Computed values

LaInTe (lanthanum indium telluride) in P4/nmm by PET-OMat-S (machine-learned potential) -> atomic volume 31 Å³/atom
GaAl3Sb4 (gallium aluminum antimonide) in I-42m by LDA -> theoretical band gap 0.8 eV
Zn4HgS4Te in R3m by PBEsol -> atomic volume 22 Å³/atom
MnSnF6 in Fm-3m by PET-OMat-S (machine-learned potential) (remark: not the ground state) -> G_H 27.56 GPa, VRH Young's modulus 72.88 GPa, C11 160.1 GPa, C12 22.42 GPa, C44 13.29 GPa, VRH Poisson's ratio 0.322